| Compound | Space group | Case | Functional | Remark | Ionization potential [eV] |
|---|---|---|---|---|---|
| SnPbS2 | P21/c | isolated sheet, 2-layer slab | HSE06 | - | 4.63 |
| ordered PtS0.5Se1.5 | Cm | isolated sheet, 1-layer | LDA | doubtful | 6.05 |
| Ge5S2Se2Te | R3m | (11-20) surface, 5.9 Å film | HSE06 | - | 5.36 |
| CoAlCl6 | - | neutral Co vacancy in a sheet, 32-atom cell | HSE06 | - | 8.05 |
| α-Ga2O3 | - | (11-20) slab, t_film = 10.0 Å | PBEsol | - | 7.18 |
| Al3P2Sb | Imm2 | (100) slab, t_film = 12.1 Å | r2SCAN+D4 | - | 5.64 |
| avogadrite (KBF4) | - | (010) slab, t_film = 8.2 Å | r2SCAN+rVV10 | - | 9.22 |
| SnHf2Se6 | C2/m | isolated sheet, 1-layer | r2SCAN | - | 6.10 |
| beta-BiCsS2 | - | (001) slab, t_film = 7.2 Å | PBEsol+D3(BJ) | - | 4.18 |
| TlIO4 | I41/a | (100) slab, t_film = 8.8 Å | r2SCAN | - | 7.23 |
| NiRh2Cs2S4 | Fmmm | (110) slab, t_film = 10.1 Å | LDA | - | 3.65 |
| ZnNaAsO4 | I-4 | (100) slab, t_film = 10.2 Å | HSE06 | - | 8.11 |
| MgZnSi2O6 | C2/c | (110) surface, 12.9 Å film | r2SCAN | - | 7.26 |
| Zn2MgS2Te | Imm2 | (100) slab, t_film = 10.0 Å | MS0 | - | 5.24 |
| LaLi3As2 | P-3m1 | (10-10) slab, t_film = 14.9 Å | r2SCAN | - | 4.09 |
| ZnBr2 | I-42d | (110) slab, t_film = 10.2 Å | LDA | - | 7.02 |
| tetragonal NaBH4 | P42/nmc | (110) slab, t_film = 9.0 Å | WC | - | 7.02 |
| PtHf3S8 | - | neutral S vacancy (V_{S}) (site 2 of 4) in a sheet, 36-atom supercell | HLE16 | - | 7.44 |
| ScSiSe3 | R-3 | isolated sheet, 4-layer slab | r2SCAN+D3(BJ) | - | 6.38 |
| K3Na2I5 | Immm | (010) surface, 10.3 Å film | r2SCAN | - | 5.97 |
| InSiS3 | - | neutral Si-on-In antisite (Si_{In}) in a sheet, 30-atom supercell | LAK | doubtful | 4.99 |
| GaBiO3 | Pnma | (100) slab, t_film = 8.4 Å | HSE06 | - | 6.19 |
| Cu2LiCsBr4 | I222 | (010) slab, t_film = 12.5 Å | PBEsol | - | 5.37 |
| Li2O | P42/mnm | (101) slab, t_film = 12.4 Å | PBEsol | - | 4.00 |
| Tl2HgSe2 | Pbam | (010) surface, 5.7 Å film | PBEsol | - | 4.76 |
| Ag2KRbTe2 | P-3m1 | (11-20) slab, t_film = 11.8 Å | HSE12s | - | 4.83 |
| Pt2HfS6 | R-3 | isolated sheet, 1-layer | HISS+SOC | - | 7.11 |
| VInMgCl6 | P312 | (11-20) slab, t_film = 12.6 Å | HSE06 | - | 7.08 |
| PdKCsH2 | I4mm | (110) slab, t_film = 6.0 Å | HSEsol | - | 3.26 |
| ordered InP0.2As0.8 | Imm2 | (100) slab, t_film = 8.6 Å | HSE06 | - | 5.39 |
| CdZn3S3Te | Cm | (010) surface, 7.9 Å film | r2SCAN | - | 5.90 |
| Ga3In2N3As2 | Cm | (010) slab, t_film = 7.2 Å | r2SCAN | - | 5.27 |